First-principles data

Task: estimate the r²SCAN result for Mg1 Sn1 Zn4 (F-43m).
Answer: atomic volume 17.4 Å3/atom

Q: What does r²SCAN give for Au6 Ga4 Sr1 (P-6m2)?
A: The atomic volume is 18.9 Å3/atom.

Task: estimate the r²SCAN result for Au1 Pt2 Ti1 (Pmmn).
Answer: atomic volume 15.6 Å3/atom

Q: What does r2SCAN+U give for Ba3 Mn1 O9 Sb2 (P-3m1)?
A: The atomic volume is 14.0 Å3/atom.

Q: What does r²SCAN give for In1 Pd2 Ti1 Zn2 (P-3m1)?
A: The atomic volume is 15.8 Å3/atom.

Task: estimate the r²SCAN result for Cu1 O6 Sc1 Te1 (P4$_2$nm).
Answer: atomic volume 11.1 Å3/atom

Task: estimate the r²SCAN result for Ag2 In9 Sr3 (Immm).
Answer: atomic volume 26.4 Å3/atom

Q: What does r²SCAN give for Al8 Cr1 Zn2 (C2/m)?
A: The atomic volume is 15.4 Å3/atom.

Task: estimate the r2SCAN+rVV10 result for I10 Tc1 Y6 (P-1).
Answer: atomic volume 36.8 Å3/atom

Task: estimate the r²SCAN result for Bi2 Li4 O5 (P-1).
Answer: atomic volume 12.9 Å3/atom

Q: What does r²SCAN give for In2 Pd1 Sc1 (I4/mmm)?
A: The atomic volume is 20.2 Å3/atom.

Task: estimate the r²SCAN result for Y4MgS7 (Cm).
Answer: atomic volume 22.1 Å3/atom

Q: What does r2SCAN+U give for Ac3 Ga2 Ni1 O9 (P-3m1)?
A: The atomic volume is 12.2 Å3/atom.

Task: estimate the r²SCAN result for As2 Hf3 P2 Ti1 (P3m1).
Answer: atomic volume 18.1 Å3/atom

Q: What does r²SCAN give for Au8 Ga3 (Cmmm)?
A: The atomic volume is 19.2 Å3/atom.

Q: What does r2SCAN+rVV10 give for Hg2 S6 Ta1 V2 (P-1)?
A: The atomic volume is 22.8 Å3/atom.

Q: What does r²SCAN give for In3 La2 Pd1 (Pmm2)?
A: The atomic volume is 27.0 Å3/atom.

Q: What does r²SCAN give for S1 Se3 Y4 (Pm-3m)?
A: The atomic volume is 23.2 Å3/atom.

Task: estimate the r2SCAN+rVV10 result for Ba1 Sb2 Zn2 (Pnma).
Answer: atomic volume 27.4 Å3/atom

Task: estimate the r²SCAN result for Co1 Sb3 Zr5 (P6$_3$/mcm).
Answer: atomic volume 20.7 Å3/atom

Task: estimate the r²SCAN result for NiRh3 (P4/mmm).
Answer: atomic volume 13.1 Å3/atom

Task: estimate the r2SCAN+rVV10 result for Bi2 Np1 S6 Tl2 (C2/m).
Answer: atomic volume 28.6 Å3/atom

Task: estimate the r²SCAN result for Ag1 Al2 Zn2 (R-3m).
Answer: atomic volume 15.6 Å3/atom

Q: What does r2SCAN+rVV10 give for Se3 Te2 Tl2 (C2/m)?
A: The atomic volume is 30.9 Å3/atom.